Simulation summary

formula  symmetry  case  method  result  experiment
MoSiAs  P4/nmm, #129  at the lattice parameters of NbSiAs  PBEsol  density of electronic states g(E) within roughly 0.2 eV on either side of the Fermi level 0.609 states/eV per atom  -
Ge2Si  Fm-3m, #225  at the lattice parameters of Ni2Si  LDA  density of electronic states g(E) within roughly 0.2 eV on either side of the Fermi level 0.341 states/eV per atom; average electron speed at the Fermi level 14.62 10⁵ m/s  -
SrRuO3  I4/mcm  -2.4% biaxial strain in the (100) plane, other dimensions held  PBEsol  density of electronic states g(E) within roughly 0.2 eV on either side of the Fermi level 0.561 states/eV per atom; spin polarization near the Fermi level -17.75 %; maximum local spin moment 1.089 Bohr magnetons  unstrained SrRuO3 (perovskite, Pnma): ordered moment 1.4 μB (for Ru, neutron diffraction)
IrSi  Pm-3m  -  WC  density of electronic states g(E) within roughly 0.2 eV on either side of the Fermi level 1.134 states/eV per atom; average electron speed at the Fermi level 3.454 10⁵ m/s  -